Computed values

Formula  Space group  System  Functional  Result
YSeO₃F (100) surface  P2₁/m  outermost layer F, subsurface Se  r²SCAN  Δz of surface F (positive away from the slab center) -0.08 Å
SnBi₂Te₄ (0001) surface  R3̄m  outermost layer Te, subsurface Bi  r2SCAN+rVV10  Δz of surface Te (positive away from the slab center) -0.02 Å